First-principles data

Calculations on monoclinic I2OTa (#12) with r²SCAN and r²SCAN+rVV10 yield a high-frequency dielectric constant of 6.47, an ionic contribution to the dielectric constant of 13.7, a refraction index of 2.54, a birefringence of 0.559, a normal-incidence reflectivity from ε∞ of 0.190 and a clamped-ion polarisability of 16.6 Å³ per formula unit.